First-principles data

compound, system, functional, remark, result
adsorbate-free Ag(111) surface, "ordered monolayer of the thiol C11H25NS (R-SH → RS* + ½ H2, R = 11-aminoundecyl), 3.97 × 10¹⁴ molecules/cm², 2 per cell", rev-vdW-DF2, not checked against measurements, work function of the uncoated surface 4.80 eV
"CH3CH2CHC/MoSi2(110) (tetragonal phase, Mo/Si-terminated)", -, r2SCAN+rVV10//rev-vdW-DF2, the same calculation in rev-vdW-DF2 missed its lab check, formation energy (against CH4(g) and H2(g)) 2.93 eV
"Ge(100)-(2×1), with one OH and one H on each dimer, and every OH on the same side of the row, after replacing 2.3 OH per nm² by F", 1.28 nm² cell, HSE06//r2SCAN+rVV10, r2SCAN+rVV10 missed its lab check on level shifts, shift of the vacuum level from the unmodified surface (against the potential deep in the slab) 0.78 eV
a-In-Ga-O (cation ratio In:Ga = 3:1), "In atom (bonded to 6 O; to 5 O without the defect; 3.76 Å from the defect) at an O vacancy with one H 2.3 Å away (charge -1; as H on metal; the missing O was bonded to 3 In; the metals nearest to the vacant site are In at 1.3 Å, In at 2.0 Å, In at 2.5 Å, In at 3.7 Å and In at 3.8 Å)", DFT (r2SCAN), "not checked against measurements; a learned potential made the glass; the structure isn't a minimum in HSE06; it may ionize in a larger cell; metals trap two of the electrons, and in HSE06 such forms are almost never as stable as charge +1; without the cell's charged background, about 0.2 eV higher per unit of positive charge; with the core hole its sign may differ", initial-state In 1s binding-energy shift (relative to its element's mean in the defect-free film) -0.09 eV; initial-state In 1s binding-energy shift (relative to the same atom without the defect) -0.14 eV